Calculated properties

| crystal | case | method | remark | result |
|---|---|---|---|---|
| Al₂O₃(0001) (α phase, clean surface) | O atom (bonded to H and C, and to Al of the surface) of intact adsorbed MeOH, at a coverage of 0.73/nm² | PBEsol ΔSCF on r²SCAN+rVV10 geometries | - | O 1s core ionization energy (relative to the vacuum level of the surface with no adsorbate, calibrated using one experimental peak) 540.31 eV; ΔBE(O 1s) vs. the substrate peak 4.85 eV |
| OH-terminated m-HfO₂(1̄11) (terminal OH: 2.3 nm⁻², bridging OH: 2.3 nm⁻²) | O atom (bonded to C, and to Hf of the surface) of intact adsorbed CF3COOH, at a coverage of 0.76/nm² | r²SCAN ΔSCF on r²SCAN+rVV10 geometries | its lab check passed, but had no case like this; at best metastable, as a reacted form is lower; a bond of the surface opens | O 1s core ionization energy (relative to the vacuum level of the surface with no adsorbate, calibrated using one experimental peak) 536.31 eV; ΔBE(O 1s) vs. the substrate peak 1.11 eV; initial-state contribution to the O 1s core-level shift relative to the substrate peak 0.04 eV; O 1s core-level shift from the substrate line (final-state part only) 1.07 eV |
| α-cristobalite SiO2(101) with 4.9 single silanols per nm² | surface O atom (bonded to Si, and to W of the adsorbate; 0.3 Å below the adsorbate-free surface's top heavy atom) beside the adsorbed product of the step O-WCl4* + H2O → O-WCl3(OH)* + HCl (earlier: WCl5 binds at O-H and loses Cl as HCl), coverage 0.61 per nm² | HSE06 ΔSCF on r²SCAN+rVV10 geometries | its lab check passed, but had no case like this; the product may have lower forms | O 1s core ionization energy (relative to the vacuum level of the surface with no adsorbate, calibrated using one experimental peak) 537.66 eV; ΔBE(O 1s) vs. the substrate peak -0.29 eV |